With HSE06 + SOC, we obtain for In0.3125Ga0.6875As0.25Sb0.75/Al0.0625Ga0.9375As0.0625Sb0.9375 on GaSb(001) a barrier height for electrons going from the first layer to the second layer of 0.279 eV, a barrier height for holes going from the first layer to the second layer of -0.0291 eV, a calculated Eg(first layer) of 0.313 eV and a calculated Eg(second layer) of 0.563 eV.

Calculations on In0.1875Ga0.8125Sb/In0.25Ga0.75As0.3125Sb0.6875 on InAs(001) with HSE06 + SOC yield a barrier height for electrons going from the first layer to the second layer of -0.281 eV, a barrier height for holes going from the first layer to the second layer of 0.179 eV, a calculated Eg(first layer) of 0.439 eV and a calculated Eg(second layer) of 0.336 eV.

Calculations on GaAs0.125Sb0.875/Al0.3125Ga0.6875As0.125Sb0.875 on InAs(001) with HSE06 + SOC yield a barrier height for electrons going from the first layer to the second layer of 0.274 eV, a barrier height for holes going from the first layer to the second layer of 0.156 eV, a calculated Eg(first layer) of 0.487 eV and a calculated Eg(second layer) of 0.918 eV.

With HSE06 + SOC, we obtain for MgS0.5Se0.5/In0.6875Ga0.3125As0.1875P0.8125 on GaAs(110) (remark: this method failed a lab check: barrier for electrons) a barrier height for electrons going from the first layer to the second layer of -0.598 eV.

With HSE06 + SOC, we obtain for the interface of InAsP (P fraction 0.0625) with InAlAs (In fraction 0.1875), strained to InP (001) a barrier height for electrons going from the first layer to the second layer of 0.914 eV, a barrier height for holes going from the first layer to the second layer of 0.451 eV, a calculated Eg(first layer) of 0.388 eV and a calculated Eg(second layer) of 1.75 eV.

Calculations on the interface of Zn0.25Mg0.75S0.6875Te0.3125 with ZnMgSe (Zn fraction 0.25), strained to Zn0.25Mg0.75S0.6875Te0.3125 (001) with HSE06 + SOC yield a barrier height for electrons going from the first layer to the second layer of -0.118 eV, a barrier height for holes going from the first layer to the second layer of 0.591 eV, a calculated Eg(first layer) of 2.66 eV and a calculated Eg(second layer) of 3.14 eV.

Calculations on the interface of InGaAs (In fraction 0.3125) with In0.625Al0.375As0.1875P0.8125, strained to In0.625Al0.375As (001) with HSE06 + SOC yield a barrier height for electrons going from the first layer to the second layer of 0.715 eV, a barrier height for holes going from the first layer to the second layer of 0.493 eV, a calculated Eg(first layer) of 0.490 eV and a calculated Eg(second layer) of 1.70 eV.

With HSE06 + SOC, we obtain for the interface of AlAsP (P fraction 0.75) with AlAsP (P fraction 0.375), strained to AlAs0.625P0.375 (001) a barrier height for electrons going from the first layer to the second layer of 0.190 eV, a barrier height for holes going from the first layer to the second layer of -0.144 eV, a calculated Eg(first layer) of 1.98 eV and a calculated Eg(second layer) of 2.03 eV.

Calculations on the interface of SiGe (Ge fraction 0.03125) with SiGe (Ge fraction 0.625), strained to Si (001) with HSE06 + SOC yield a barrier height for electrons going from the first layer to the second layer of 0.219 eV, a barrier height for holes going from the first layer to the second layer of -0.623 eV, a calculated Eg(first layer) of 1.10 eV and a calculated Eg(second layer) of 0.693 eV.

Calculations on the interface of In0.9375Ga0.0625As0.875Sb0.125 with AlGaSb (Al fraction 0.3125), strained to GaSb (001) with HSE06 + SOC yield a barrier height for electrons going from the first layer to the second layer of 1.18 eV, a barrier height for holes going from the first layer to the second layer of -0.348 eV, a calculated Eg(first layer) of 0.149 eV and a calculated Eg(second layer) of 0.984 eV.

Calculations on InAs0.625Sb0.375/In0.3125Ga0.6875As0.0625Sb0.9375 on InAs0.625Sb0.375(001) with HSE06 + SOC (remark: a layer has next to no gap) yield a barrier height for electrons going from the first layer to the second layer of 0.473 eV, a barrier height for holes going from the first layer to the second layer of -0.266 eV, a calculated Eg(first layer) of 0.00490 eV and a calculated Eg(second layer) of 0.212 eV.

Calculations on GaAs0.5Sb0.5/In0.5Ga0.5As on GaAs0.5Sb0.5(001) with HSE06 + SOC yield a barrier height for electrons going from the first layer to the second layer of -0.453 eV, a barrier height for holes going from the first layer to the second layer of 0.360 eV, a calculated Eg(first layer) of 0.754 eV and a calculated Eg(second layer) of 0.661 eV.